DFT results

An O atom (bonded to 2 In and 2 Zn; 3.34 Å from the defect) at an O vacancy holding one H (charge +1; as H on metal; the missing O was bonded to 3 Ga and 1 Zn; nearest metals Ga at 2.1 Å, Zn at 2.2 Å, Ga at 2.4 Å, Ga at 2.5 Å and Ga at 3.1 Å) in low-density amorphous InGaZnO$_4$ (5.53 g/cm³) was studied in DFT-r2SCAN (remark: such values missed their lab check; a learned potential made the glass; the structure isn't a minimum in HSE06), where its C_Q (e²qQ/h) of ¹⁷O equals 2.45 MHz and its η (EFG) equals 0.13.